Simulation summary

- BaAg₂TiF₈ in P2/m, at a pressure of 8 GPa: HSE06 hybrid DFT calculated E_gap 3.39 eV
- ordered Cs₁.₅Li₁.₅P in R-3m: GW (G0W0 from PBEsol) calculated E_gap 2.17 eV
- YScV₂O₈ in I-4: DD-r²SCANH calculated E_gap 4.62 eV
- RbHgF in P4/nmm: HSE06 hybrid DFT (remark: doubtful: it relaxed to a cell whose proportions differ from the given one's by over 8%) calculated E_gap 2.64 eV
- Cu2SiO3 in Cmc21, -0.8% biaxial strain in the (100) plane: HSE06+D3(BJ) calculated E_gap 2.90 eV
- Ir₃Co in Pm-3m: LDA+SOC calculated E_gap 0.00 eV
- TiPd₃Si₈ in Pm-3m, with the lattice vectors of NiPd₃Si₈: r2SCAN meta-GGA calculated E_gap 0.00 eV
- AgGa₂Zn₅ in C2/m, with the lattice vectors of AgGa₂Al₅: HSE06 hybrid DFT calculated E_gap 0.00 eV